First-principles data

crystal; space group; system; method; remark; result
bilayer of GaSe-type In2SeTe (Se-In-In-Te from the bottom) sliding from AbbA BaaB to AbbA CbbC stacking; -; stacking sequence read from the bottom up, capital letters denote anions; optB86b-vdW; "not checked against measurements; sensitive to the choice of valence shells"; "interlayer binding energy (in AbbA CbbC stacking) 19.10 meV/Å²; energy barrier for layer sliding from AbbA CbbC stacking 28.32 meV per unit cell; sliding barrier per area (out of AbbA CbbC stacking) 1.881 meV/Å²; sliding barrier per unit cell out of AbbA BaaB stacking 17.26 meV per unit cell; peak interlayer shear stress (out of AbbA CbbC stacking) 386 MPa"
aminated (001) surface of monoclinic HfO₂ with 3.8 bridging NH₂ and 3.8 bridging OH groups per nm²; -; "surface Hf atom (bonded to 5 O and N, and to N of the adsorbate; 1.2 Å below the adsorbate-free surface's top heavy atom) beside reacted Sn(NMe2)4 (turned into C8H25N4Sn (with H from the slab, on Hf and N)), adsorbed at a surface density of 0.95 × 10¹⁴ per cm²"; HSE06 ΔSCF on r2SCAN+rVV10 geometries; "its lab check passed, but had no case like this; the surface is metastable, as it has a lower form; other products may be lower; less sure for a transition metal in a compound"; XPS chemical shift of Hf 4f7/2 from the substrate component -0.01 eV
orthorhombic nickel silicide (Ni₂Si); Pnma, No. 62; additional atom of ruthenium, kick-out configuration on an Ni site; r2SCAN; -; "Bader charge on Ru -0.47 e; μ(Ru) 0 μ_B; relaxation volume 21.4 Å3; minimum Ru-Si distance 2.37 Å; minimum Ru-Ni distance 2.64 Å"
bare Ni(111); -; ordered monolayer of the carboxylic acid C7H5F9O2 (R-COOH → RCOO* + ½ H2, R = 1H,1H,2H,2H-perfluorohexyl), 2.75 molecules per nm², 1 per cell; optB88-vdW on rev-vdW-DF2 geometries; "this kind of calculation missed its lab check; such changes were mostly too negative; noisy by about 0.05 eV"; work-function modification Δϕ due to the coating -0.46 eV
aqueous-phase reaction between NH₂OH and GeH(SiH₃)₃ forming Ge(ONH₂)(SiH₃)₃ and H₂; -; 1 molar in pure water, molecules treated as undissociated, explicit solvent omitted; PBE0-D3(BJ)/SMD//B3LYP-D4; checked against only a few measurements; change in Gibbs energy on reaction at 25 °C 27.9 kJ/mol
Mg-Hf co-doped wurtzite AlN with 16.7% Mg and 16.7% Hf on the cation sites; -; (0001) film, in-plane biaxial strain +1%, a single quasi-random Al₃₂Mg₈Hf₈N₄₈ configuration, best (lowest) unconstrained path found for reversing P in 48 f.u.; r2SCAN+rVV10; -; "transition-state cell volume normalized per cation site 23.04 Å3; c/a ratio in the transition-state geometry 1.525; calculated E_gap (at the transition state) 2.50 eV"
H/Si₀.₅Ge₀.₅(100)-(2×1) at a coverage of one H on each dimer atom; -; etch step (*Ge)2(*SiH)Ge• + ClF3(g) → (*Ge)2(*SiH)GeF + ClF2(g) (the dangling bond taking F from ClF3), in-plane cell area of 1.22 nm²; RPBE//r2SCAN+rVV10; "not checked against measurements; one random arrangement of the alloy; other bonds change too"; ΔE_rxn from isolated reactants to adsorbed products (before desorption) -4.47 eV
initially unpassivated InP(110) with oxygen adsorbed to an areal density of 24.5 atoms/nm²; -; reaction O(g) → O(surface), cell area 1.47 nm²; HSE06//r2SCAN+rVV10; "r2SCAN+rVV10 missed its lab check on metals; a rebuilt layer, which a real surface needn't reach"; coverage-averaged reaction energy, 0 → this coverage -5.60 eV
CH₃CHCHC(CH₃)O(ads) on Ni₂Al₃(10-11) with Al termination; -; -; detailed balance with unit sticking on optB88-vdW//rev-vdW-DF2; the same calculation in rev-vdW-DF2 missed its lab check on binding energies; "log10 k_des(200 °C) in s⁻¹ -15.3; log10 k_des(300 °C) in s⁻¹ -9.4; log10 k_des(400 °C) in s⁻¹ -5.2"
C1 (CaF2-type) NiSi₂ with Mo substituted on Ni sites at the Σ11 (113)[1-10] symmetric tilt grain boundary; -; areal solute density 1/0.72 nm⁻²; r2SCAN; "not checked against measurements; the cut leaves faces that lie above the crystal's plain ones"; "ΔW_sep per solute atom (Rice-Wang), solute at the most stable site of either fracture surface, negative for embrittlement 0.61 eV; areal change in separation energy caused by the solute, for the most favorable site on either fracture surface 0.14 J/m²; free-surface segregation energy ΔE_seg^FS in NiSi₂, relative to the solute on a substitutional bulk site, for the most stable site on either fracture surface (negative = segregation favored) -0.09 eV"
reaction Ir(EtCp)(cod)* → Ir(cod)* + (EtCp)* on Ir(100); -; cod: 1,5-cyclooctadiene; rev-vdW-DF2; this method puts whole depositions too far uphill; energy change of the surface reaction, each species adsorbed on its own -3.97 eV
an N dangling bond (backed by two Ga and one Al) near the interface of SiO2 on the polar faces of Al0.25Ga0.75N; -; 0.8 Å into the Al0.25Ga0.75N from interface 2, the N face, (000-1), of Al0.25Ga0.75N against SiO2, total charge 0, reaction: N-H + H′2 → N-H′ + HH′; RPBE; "one path at one site in one model; not checked against measurements"; "IS energy vs. isolated neutral passivated site + H₂(g) 0.11 eV; transition-state energy relative to the isolated neutral passivated site and gas-phase H₂ 2.44 eV; energy of the final configuration relative to an isolated uncharged passivated centre and one H₂ molecule in vacuum 0.11 eV"
reconstructed F-terminated amorphous Al₂O₃; -; one impact of a neutral 35 eV Ar atom, normal incidence, impact parameter 1.32 Å to F (0.7 Å above the top) and 1.45 Å to Al (0.5 Å below the top), slab at 0 K; r2SCAN molecular dynamics; "not checked against measurements; one trajectory, not a mean; a learned potential made the glass"; "kinetic energy E_k of Ar after scattering from the surface 3.12 eV; ratio of outgoing to incoming kinetic energy for scattered argon 8.9 %; off-normal exit angle of the reflected Ar projectile 7 deg; total scattering angle of reflected Ar with respect to the incident beam direction 173 deg"
substitutional boron on an ruthenium site in a-Ru₈₀P₂₀; -; unweighted average over sites; RPBE on r2SCAN geometries; "not checked against measurements; a learned potential made the glass; sites were chosen for an easy hop of the host's atom"; ΔE‡ for the hop into a neighboring Ru vacancy 0.82 eV
reaction Sc(CH3NC(CH3)NCH2)Cp2* → ScCp2* + CH3NC(CH3)NCH2* on Sc/Si-terminated ScSi(010) (axes c < a < b); -; -; optB88-vdW//rev-vdW-DF2; "the same calculation in rev-vdW-DF2 missed its lab check; an adsorbate's ring lies on the surface, and has nearly left its metal; only an estimate, as no saddle converged"; forward activation barrier from the adsorbed reactant 1.00 eV
SiHI₂ adsorbed on Si-terminated IrSi(011) (axes b < a < c) carrying 8.9 preadsorbed Cl per nm²; -; A = 1.57 nm²; optB88-vdW//rev-vdW-DF2; the same calculation in rev-vdW-DF2 missed its lab check on clean surfaces; formation energy w.r.t. HI(g) + SiH₄(g) + H₂(g) -2.26 eV